DFT results

NbNi₇ intermetallic (Fm3̄m, #225)
functional: TM
remark: doubtful
magnetization M: 0.24 μ_B/atom

Co₂Al₅ intermetallic (R3̄m, #166), spins ferromagnetic
functional: PBEsol
magnetization M: 0.14 μ_B/atom

MnCrF6 (R-3)
functional: HSE06
magnetization M: 0.88 μ_B/atom

rubidium manganese oxide (Rb₄Mn₂O₅) (C2/c, #15)
functional: r²SCAN
magnetization M: 0.73 μ_B/atom

Pt₂CoAl₂ intermetallic (I4/mmm, #139)
functional: HSE06
magnetization M: 0.49 μ_B/atom

C12H12Cl4CuN2 (P-1)
functional: DD-RSH-CAM
magnetization M: 0.03 μ_B/atom

H₆FeO₃F₃ (R3m, #160)
functional: LDA+U
remark: not the ground state
magnetization M: 0.38 μ_B/atom

VPtAl intermetallic (P6₃/mmc, #194), spins alternating (0001) planes
functional: PBEsol
remark: doubtful
magnetization M: 0.00 μ_B/atom

Cr₂Zr₂CN₃ (Imm2, #44)
functional: PBEsol
magnetization M: 0.14 μ_B/atom

molybdenum manganese arsenide (MoMnAs) (P4/nmm, #129), +3% uniaxial strain along [100]
functional: optB86b-vdW
magnetization M: 0.00 μ_B/atom

Cr2Pd2AgAu3 (Fmmm)
functional: rVV10
magnetization M: 1.04 μ_B/atom

VYOSe₂ (C2/m, #12), spins ferromagnetic
functional: HSE06
magnetization M: 0.40 μ_B/atom

L12 Mn₃Ge (Pm3̄m, #221)
functional: TM
magnetization M: 1.34 μ_B/atom
lab value: Mn3Ge (D0_22, I4/mmm): saturation moment per atom = 0.23 μB (298 K, composition Mn3.4Ge)

U₂Pt₂Sn intermetallic (P4/mbm, #127)
functional: PBEsol
magnetization M: 0.73 μ_B/atom

CrSI (Pmmn, #59)
functional: v2-sregTM
magnetization M: 1.00 μ_B/atom

CrRuIr₂ intermetallic (P4/mmm, #123), on the lattice of NbRuIr2
functional: r2SCAN+SOC
remark: doubtful
magnetization M: 0.23 μ_B/atom